First-principles data

| crystal | space group | system | method | remark | electron effective mass m* [mₑ] | measured |
|---|---|---|---|---|---|---|
| ordered In0.5Ga0.25Al0.25N | Imm2 | +2% biaxial strain parallel to (001), zero out-of-plane strain | DFT-PBEsol | doubtful: the gap is so narrow that the bands may be inverted | 0.10 | - |
| 6H-silicon carbide | - | - | DFT-r2SCAN | doubtful: the k-points may have missed a band edge, or a crossing of bands | 0.59 | electron mass = 0.69 m_e (6H) |
| Bi2ThLi2 | P-3m1 | at a pressure of 1 GPa | TM | - | 0.31 | - |
| MgZn4SSe4 | R3m | +1.5% biaxial strain in the (10-10) plane | DFT-r2SCAN | - | 0.15 | - |
| orthorhombic AgCNS | - | biaxial ε∥ = +1%, (001) plane | DFT-r2SCAN | - | 0.83 | - |
| Ag2TlCsBr4 | I222 | - | HSEsol | - | 1.56 | - |
| HgAsP | R3m | - | DFT-r2SCAN | - | 0.25 | - |
| NbLiN2 | R-3m | - | DFT-PBEsol | - | 0.65 | - |